Calculated properties

Task: estimate the r2SCAN result for Cs$_2$CO$_3$ (#194).
Answer: energy spacing of the two uppermost valence bands 0.00 eV